{"formula": "Nb2MoRu", "sg": "Fm-3m", "case": "neutral N interstitial, 32-atom cell", "xc": "OFR2", "density of states within about 0.4 eV of the Fermi energy [states/eV per atom]": 0.516}